First-principles data

* Cu2BeSiS4 (I-42m), (1 0 2) surface: r2SCAN surface energy γ 0.59 J/m2
* Ni4GeP (Pnma), (1 1 1) surface, no spin: r2SCAN surface energy γ 1.39 J/m2
* inverse spinel MgGa2O4 (Imma), (0 0 1) surface: r2SCAN (remark: may be polar) surface energy γ 2.11 J/m2
* RbSc3Th2Se6 (P-3m1), (01-13) surface: r2SCAN surface energy γ 0.56 J/m2
* RbSnP (P63mc), (21-30) surface: r2SCAN surface energy γ 0.45 J/m2
* Bi2CuSbO4(TeO3)2 (P-1), (1 1 1) surface: r2SCAN surface energy γ 0.42 J/m2
* Zr3Al6Ge (Cmmm), (1 3 0) surface: r2SCAN surface energy γ 1.49 J/m2
* SrAgTiTaO6 (R3), (01-15) surface: r2SCAN (remark: may be polar) surface energy γ 1.34 J/m2
* LiSrAlF6 (P-31c), (10-12) surface: r2SCAN surface energy γ 0.61 J/m2
* AlF4 (I41/amd), (1 1 0) surface: r2SCAN (remark: may be polar) surface energy γ 0.97 J/m2
* TeSe4 (Cc), (001) surface: r²SCAN+rVV10 (remark: may be polar) surface energy γ 0.26 J/m2
* Ni2Si (Pnma), (013) surface, no spin: r2SCAN surface energy γ 1.92 J/m2
* In2Cr3O12 (Pbcn), (1 0 0) surface, no spin: r2SCAN surface energy γ 0.40 J/m2
* Er2RhSi3 (Fmmm), (1 1 3) surface: r²SCAN+rVV10 surface energy γ 1.71 J/m2
* CsCl-type TiRe, (2 1 1) surface: r2SCAN surface energy γ 3.10 J/m2
* Zn4Ta2O9 (C2/c), (2 0 1) surface: r2SCAN (remark: perhaps lowered by a distortion) surface energy γ 0.93 J/m2
* BiCu16Ga8Al7Te32 (P-4), (1 1 1) surface: r2SCAN (remark: may be polar) surface energy γ 0.49 J/m2
* Ca3Sc8In3S16 (C2/m), (2 0 -3) surface: r²SCAN+rVV10 surface energy γ 0.53 J/m2
* CaAl3SiN5 (P21), (101) surface: r2SCAN surface energy γ 1.84 J/m2
* Sc8V7O28(NO4) (I-42m), (0 0 1) surface: r2SCAN surface energy γ 1.65 J/m2
* AlB2-type MgB2 (P6/mmm), (0001) surface: PBEsol surface energy γ 2.12 J/m2
* Cu4BeSi2S7 (Cc), (1 1 1) surface: r2SCAN (remark: may be polar) surface energy γ 0.52 J/m2
* ScReN3 (Cmcm), (0 2 3) surface: r2SCAN surface energy γ 1.14 J/m2
* Ta2C (R-3m), (0001) surface: r2SCAN surface energy γ 2.84 J/m2
* HfNiP (Pnma), (0 0 1) surface, no spin: r2SCAN surface energy γ 1.90 J/m2
* Cu2SiS3 (Imm2), (1 0 0) surface: r2SCAN surface energy γ 0.30 J/m2
* YRh2 (P63/mmc), (11-24) surface: r2SCAN surface energy γ 1.89 J/m2
* HfZr2S (P42/n), (1 0 1) surface: r2SCAN surface energy γ 1.60 J/m2
* MnRhP (P-62m), (10-10) surface: r2SCAN surface energy γ 1.54 J/m2
* Nb2S (P63/mmc), (10-12) surface: r²SCAN+D4 (remark: perhaps lowered by a distortion) surface energy γ 1.63 J/m2
* Zr2S (Pnma), (0 0 1) surface: r²SCAN+rVV10 surface energy γ 1.75 J/m2
* Ba3Ti14N21 (R3), (01-15) surface: r2SCAN surface energy γ 1.31 J/m2